Simulation summary

Within r²SCAN+D3(BJ), a two-dimensional structure of Hf3S4Se2 (space group P31m) (layer number N = 1) is found to have an energy of cleavage of 0.33 J/m². Within rVV10, a sheet of Hf2NbTe6 (space group C2/m) (2 layers) is found to have an energy of cleavage of 0.42 J/m². Within HSE06+D3, a two-dimensional structure of GaInS2Se (space group Cmc21) (3-layer-thick film) is found to have an energy of cleavage of 0.23 J/m². Within rVV10, a two-dimensional structure of CdAt2 (space group R-3m) (3-layer-thick film) is found to have an energy of cleavage of 0.31 J/m². A sheet of Ni2SeS3 (space group P-3m1) (1 layer) was studied in r²SCAN+D3(BJ), where its energy of cleavage equals 0.49 J/m². Within HSE06+D3, a two-dimensional structure of AgBSe2 (space group P-1) (2-layer-thick film) is found to have an energy of cleavage of 0.17 J/m². Within r²SCAN+D3(BJ), a two-dimensional structure of CaOCl (space group C2/m) (3-layer-thick film) is found to have an energy of cleavage of 0.24 J/m². A two-dimensional structure of Pt4HfS4Se6 (space group Cm) (layer number N = 1) was studied in r²SCAN+D3(BJ), where its energy of cleavage equals 0.38 J/m². Within r²SCAN+D3(BJ), a two-dimensional structure of WNbS3Se (space group Pm) (2-layer-thick film) is found to have an energy of cleavage of 0.53 J/m². Within r²SCAN+D3(BJ), a two-dimensional structure of AcFBrI (space group R3m) (3-layer-thick film) is found to have an energy of cleavage of 0.19 J/m². Within r²SCAN+D3(BJ), a two-dimensional structure of Bi2Se2Te (space group R3m) (2-layer-thick film) is found to have an energy of cleavage of 0.34 J/m². A sheet of At (space group Cmce) (4 layers) was studied in r²SCAN+D3(BJ), where its energy of cleavage equals 0.25 J/m².